Computed values

bare wurtzite ZnO(10-10), recoil ejection of O from the surface, kick 50° from the outward normal at a random open azimuth to the O atom, which has 3 O-Zn bonds to the surface and is outermost, 1.34 nm² cell at 0 K by DFT-r2SCAN => mean d_O-Zn to the surface prior to the kick 1.89 angstrom, pre-kick Bader charge of the kicked O -1.22 e, average Bader charge on the bonded Zn neighbours prior to recoil 1.25 e